First-principles data

HSE06 gives the (Mg_Si + Be_Si) complex in 4H-SiC [P6_3mc] (4H polytype, charge 0, spin 1, on the hexagonal site of Si and the hexagonal site of Si, about C1 symmetry, nucleus: C with 4 Si at 1.88 to 1.90 Å, 2.91 Å from the atom with the most spin) (remark: may be spin-contaminated) a carbon-13 contact hyperfine coupling of 5.65 MHz, a ¹³C anisotropic hyperfine parameter b (A∥ = a + 2b) of 4.95 MHz, an integrated spin magnetization in the atom's Voronoi volume of 0.084 electrons, a Ns↑ − Ns↓ in the atom's PAW sphere of 0.003 electrons and a p-orbital spin population in the atom's PAW sphere of 0.052 electrons.
DD-PBE0 on HSE06 geometries gives the (V_C + Be_C) complex in cubic diamond (C) (charge -3, spin 1/2, about Cs symmetry, nucleus: C with 4 C at 1.54 to 1.55 Å, 2.47 Å from the atom with the most spin, mean of 4 alike) a carbon-13 contact hyperfine coupling of 17.5 MHz, a ¹³C anisotropic hyperfine parameter b (A∥ = a + 2b) of 2.46 MHz and an integrated spin magnetization in the atom's Voronoi volume of 0.019 electrons.